crystal	symmetry	case	functional	calculated minimum direct band gap [eV]
TiSiO4	P-3m1	same cell size and shape as GeSiO4	BLYP	3.794